First-principles data

According to r2SCAN+U, with Nd³⁺ and U = 5 eV, NdOBr (#129) (U: 5, valence: 3) has a position of the highest occupied 4f level (r2SCAN+U) of -2.8 eV and a position of the lowest unoccupied 4f level (r2SCAN+U) of 4.3 eV.